DFT results

Q: What does r2SCAN give for Cu_Zr in a-Cu50Zr50 (mean across local environments, one per site) (remark: not checked against measurements; a learned potential made the glass; only 1 site gave a value)?
A: The substitution energy (against bulk Cu and bulk Zr) is 0.59 eV.

Task: estimate the rev-vdW-DF2 result for Zn in place of one Cu atom in the top plane of the Cu(111) surface (remark: this method missed its lab check on pure metals).
Answer: substitution energy (Zn taken from solid Zn, Cu returned to solid Cu) -0.47 eV and segregation energy (from the like site 4.1 Å deep, negative if this site is favored) -0.26 eV

Task: estimate the rev-vdW-DF2 result for O-doped Rh(100) (one substitutional dopant, site 1.8 Å below the surface) (O shifts off the site during geometry optimization) (remark: this method missed its lab check on pure metals; metastable, as the impurity lies over 1 eV lower away from the site).
Answer: substitution energy (O taken from gaseous H2O minus H2, Rh returned to solid Rh) 3.72 eV and segregation energy (from the like site 3.7 Å deep, negative if this site is favored) 0.01 eV

Task: estimate the RPBE on rescaled rev-vdW-DF2 geometries result for F in place of one Si atom 4.6 Å below the Si-terminated NiSi2(111) surface (F relaxes off the site) (remark: the same calculation in rev-vdW-DF2 missed its lab check on pure metals).
Answer: substitution energy (F taken from gaseous HF minus ½ H2, Si returned to solid Si) 1.99 eV

Task: estimate the RPBE on rescaled rev-vdW-DF2 geometries result for Pt-doped Mo(111) (one substitutional dopant, site 0.7 Å below the surface) (remark: the same calculation in rev-vdW-DF2 missed its lab check on pure metals).
Answer: substitution energy (Pt taken from solid Pt, Mo returned to solid Mo) -0.62 eV and segregation energy (from the like site 5.2 Å deep, negative if this site is favored) -1.14 eV

Q: What does RPBE on rescaled rev-vdW-DF2 geometries give for a single F-for-Si substitution 0.6 Å under the mixed Co–Si termination of CoSi(100) (F shifts off the site during geometry optimization) (remark: the same calculation in rev-vdW-DF2 missed its lab check on pure metals; the clean slab may be magnetic; metastable, as the impurity lies lower away from the site)?
A: The substitution energy (F taken from gaseous HF minus ½ H2, Si returned to solid Si) is 2.09 eV.

Q: What does RPBE on rescaled rev-vdW-DF2 geometries give for Cu_Mo in MoSi2(110) (tetragonal, Mo/Si termination, site depth 0.1 Å) (remark: the same calculation in rev-vdW-DF2 missed its lab check on pure metals)?
A: The substitution energy (Cu taken from solid Cu, Mo returned to solid Mo) is 0.50 eV and the segregation energy (from the like site 4.6 Å deep, negative if this site is favored) is -2.61 eV.

Task: estimate the rev-vdW-DF2 result for Ni/Si-terminated NiSi(111) with one Ni atom 4.0 Å below the surface replaced by B (lattice constants ordered b < a < c) (remark: this method missed its lab check on pure metals).
Answer: substitution energy (B taken from gaseous BH3 minus 3/2 H2, Ni returned to ferromagnetic solid Ni) 1.45 eV

Q: What does r2SCAN give for Mo on Ta's site in amorphous TaB2 (mean over sites) (remark: not checked against measurements; a learned potential made the glass)?
A: The substitution energy (against bulk Mo and bulk Ta) is 0.76 eV.

Q: What does RPBE on rescaled rev-vdW-DF2 geometries give for one W solute atom at a top-plane substitutional site of the Ir(211) stepped surface (remark: the same calculation in rev-vdW-DF2 missed its lab check on pure metals)?
A: The substitution energy (W taken from solid W, Ir returned to solid Ir) is -0.21 eV and the segregation energy (from the like site 4.6 Å deep, negative if this site is favored) is 0.84 eV.

Q: What does RPBE on rescaled rev-vdW-DF2 geometries give for Mo in place of one Rh atom 4.3 Å below the Al/Rh-terminated RhAl(110) surface (remark: the same calculation in rev-vdW-DF2 missed its lab check on pure metals)?
A: The substitution energy (Mo taken from solid Mo, Rh returned to solid Rh) is 2.58 eV.

Task: estimate the RPBE on rescaled rev-vdW-DF2 geometries result for one P atom filling a single Ti vacancy 4.7 Å beneath the Si-terminated (111) facet of TiSi2 (C54) (indexed with a < b < c) (remark: the same calculation in rev-vdW-DF2 missed its lab check on pure metals; the clean surface is partly reconstructed).
Answer: substitution energy (P taken from gaseous PH3 minus 3/2 H2, Ti returned to solid Ti) 4.02 eV